Simulation summary

| Crystal | Method | Remark | Result |
|---|---|---|---|
| 2L-Ta₂Te₃ | r2SCAN+rVV10 | this method failed a lab check: work of separation | ideal work of separation 0.349 J m⁻² |
| P-3m1 PtTe2(0001) on Pnma TiSi(210) | r2SCAN+rVV10 | - | work of separation W_sep 0.99 J m⁻²; shortest nearest-neighbour distance across the interface 2.68 angstrom; work function of PtTe₂ minus that of TiSi 0.03 eV |
| largely disordered PtTi/a-HfO₂ interface | r²SCAN | a learned potential made the glass | work function of the metal surface exposed by separating the interface 3.864 eV; work of separation W_sep without relaxation 4.682 J m⁻² |
| cubic ZrIr₃ (111) deposited on trigonal HfS₂ (0001) | r2SCAN+rVV10 with HSE06 band edges | this method failed a lab check: a barrier's change between two metals on one substrate | electron Schottky barrier 0.24 eV; hole Schottky barrier 1.60 eV |